Compound & Theory & Equilibrium charge state at midgap [e] \\
\hline
Re on B's site in free-standing monolayer h-BN & r2SCAN+rVV10 & 0.00 \\